Computed values

La4TeS3 [P63/mmc] | r2SCAN+rVV10 | bulk elastic modulus 79 GPa
barium calcium aluminum silicide (Ba₂Ca₃Al₅Si₅) [P6̄m2, No. 187] | r²SCAN | bulk elastic modulus 56 GPa
Ba-Pt-Zn compound BaPt₂Zn₂ [I4/mmm, No. 139] | r²SCAN | bulk elastic modulus 90 GPa
thortveitite-type Mn₂V₂O₇ | r2SCAN+U | bulk elastic modulus 100 GPa
strontium calcium lanthanum selenide (SrCa₂LaSe₄) [P2/m, No. 10] | r2SCAN+rVV10 | bulk elastic modulus 57 GPa
Ba₆BiTe₂I₃ [C2/m, No. 12] | r2SCAN+rVV10 | bulk elastic modulus 28 GPa
La4AsP3 [Cmmm] | r2SCAN+rVV10 | bulk elastic modulus 76 GPa
barium ruthenium iridium arsenide (BaRuIrAs₂) [I4̄m2, No. 119] | r²SCAN | bulk elastic modulus 91 GPa
Hf-Ti-Al compound HfTiAl [P6₃/mmc, No. 194] | r²SCAN | bulk elastic modulus 119 GPa
magnesium nickel antimonide (MgNi₉Sb₂) [P4/mmm, No. 123] | r²SCAN | bulk elastic modulus 173 GPa
La2IrAl3 [R-3m] | r²SCAN | bulk elastic modulus 94 GPa
zirconium lead germanide (Zr₅Pb₃Ge) [P6₃/mcm, No. 193] | r²SCAN | bulk elastic modulus 109 GPa
magnesium hafnium zirconium nitride (MgHf₂Zr₃N₆) [C2/m, No. 12] | r²SCAN | bulk elastic modulus 250 GPa
Y₃IrAl₃SnGe [P6̄, No. 174] | r²SCAN | bulk elastic modulus 95 GPa
Sm2Tc2O7 [Fd-3m] | r²SCAN | bulk elastic modulus 201 GPa
C₁₄H₈AgN₃O₃ [P1̄, No. 2] | r2SCAN+rVV10 | bulk elastic modulus 15 GPa
La2NiAuC [P4/mmm] | r²SCAN | bulk elastic modulus 96 GPa
barium zinc arsenide (Ba₂ZnAs₂) [Ibam, No. 72] | r2SCAN+rVV10 | bulk elastic modulus 43 GPa
BaF3 [R-3m] | r²SCAN | bulk elastic modulus 69 GPa
ordered W₀.₇₅Mo₀.₂₅S₂ [P6̄m2, No. 187] | r2SCAN+rVV10 | bulk elastic modulus 60 GPa
Ca2Pt3Zn [R-3m] | r²SCAN | bulk elastic modulus 124 GPa
Ca-Au-Sn compound CaAu₃Sn₂ [C2/m, No. 12] | r²SCAN | bulk elastic modulus 78 GPa
Li-Sn compound Li₅Sn₂ [R3̄m, No. 166] | r²SCAN | bulk elastic modulus 32 GPa
Pb₄ScSb₃O₁₃ [R3m, No. 160] | r²SCAN | bulk elastic modulus 140 GPa